When PdPt5Ge2Si in Amm2, no. 38 (at 6 GPa) is calculated with r²SCAN, the distance from Si to its farthest first-shell neighbor is 2.538 Å and the relative volume change is -2.693 %.
When Ge5Si3 in Cm, no. 8 (+3% uniaxial strain along [100]) is calculated with PBEsol, the distance from Si to its farthest first-shell neighbor is 2.454 Å and the average lateral strain is -0.497 %.
We ran r²SCAN on PtTi6ZrSi8 in Pm, no. 6 (+0.75% uniaxial strain along [001]) and found that its distance from Si to its farthest first-shell neighbor is 3.249 Å and its average lateral strain is -0.223 %.
We ran PBEsol on Hf3SiO8 in Immm, no. 71 and found that its distance from Si to its farthest first-shell neighbor is 1.913 Å.